DFT results

Compound; Symmetry; Theory; Result
AuS₂Br; No. 20; PET-OMat-S+D3(BJ) (machine-learned potential); incompressibility 18 GPa
LaAu₄ZnIn; No. 119; HSE06; "DOS near EF (about ±0.2 eV) 0.355 states/eV per atom; Hill shear modulus 32.29 GPa; modulus of elasticity (Hill average) 87.71 GPa; elastic stiffness c11 159.1 GPa; elastic stiffness c12 93.88 GPa; elastic stiffness c13 61.30 GPa"